Simulation summary

| crystal | symmetry | system | functional | remark | lattice contribution to the thermal conductivity at 200 K [W/m·K] | lattice contribution to the thermal conductivity at 400 K [W/m·K] | lattice contribution to the thermal conductivity at 600 K [W/m·K] |
|---|---|---|---|---|---|---|---|
| 4H-SiC | P63mc | In on C's site, 4H polytype, hexagonal (h) C site, charge +1, 2 unpaired electrons, no free-carrier scattering, 1e20 defects/cm³, averaged over directions | r2SCAN + T-matrix and Boltzmann transport | this method missed its lab check on dopants that give free carriers; the defect's scattering is probably a little low; leaves out scattering by the defect's spin or reorientation | 171 | 95.8 | 71.6 |